DFT results

compound & system & functional & result \\
\hline
the transition state for diffusion of O into the Al/Ru-terminated RuAl(110) surface & the most weakly bound atom of an adsorbed layer of 5.3 O atoms/nm² (4 per cell), with the others left on the surface, between its most stable site up to 2.15 Å deep and that 2.15 to 4.3 Å deep & rev-vdW-DF2 & h_O above the clean-surface top atomic plane -2.84 Å; O–Al NN distance 1.85 Å; O–Ru NN distance 2.01 Å; d(O–O) to the nearest other atom of the adlayer 4.22 Å; atoms-in-molecules (AIM) charge of oxygen -1.49 e \\
subsurface interstitial O under the Si-terminated PtSi(011) surface & axes b < a < c, 1.3 O atoms/nm², most stable site 2.37 to 4.73 Å deep & rev-vdW-DF2 & h_O above the clean-surface top atomic plane -5.15 Å; O–Si NN distance 1.67 Å; atoms-in-molecules (AIM) charge of oxygen -1.55 e \\